WC gives Zn5Hg2S6Se (space group R3m, no. 160) (biaxial ε∥ = -2.25%, (0001) plane) a V/N of 21 Å3/atom. PBEsol gives Cu4OS (space group P-43m, no. 215) a V/N of 16 Å3/atom. PBE gives ordered GeS0.5Se0.5 (space group R-3m, no. 166) a V/N of 21 Å3/atom. r²SCAN gives MnMgO3 (space group Pm-3m, no. 221) a V/N of 10 Å3/atom.